According to LAK, TiTaAgCu2 [I4mm] has a theoretical band gap of 0.00 eV.

According to PBE0, BST50 [P4mm] (-1.5% isotropic strain within the (001) plane) has a theoretical band gap of 4.14 eV. In experiments on Ba0.5Sr0.5TiO3 (alloy, Pm-3m), the optical gap is 3.05 eV (film, spin-coated at 5500 rpm on Si(100), annealed 850 C, reflectance Tauc plot).

According to mBJ, Na4ZrCO6 [C2] (+3% isotropic strain within the (010) plane) has a theoretical band gap of 5.91 eV.

According to PBE, goethite (HFeO2) [Pnma] (+1.5% axial strain in the [100] direction) has a theoretical band gap of 0.45 eV.

At the PBEsol level, K2CuAs [Cmcm] (4.5 GPa) shows a theoretical band gap of 1.08 eV.

According to PBE, HfTi3O8 [Cm] (-1.2% isotropic strain within the (010) plane) has a theoretical band gap of 2.95 eV.

At the PBE level, PtNi3Al4 [P4/mmm] (+2.4% isotropic strain within the (001) plane) shows a theoretical band gap of 0.00 eV.

At the PBEsol level, CuAu-ordered InGaP2 [P-4m2] shows a theoretical band gap of 0.70 eV. In experiments on InGaP2 (phase not stated), the band gap is 1.8 eV.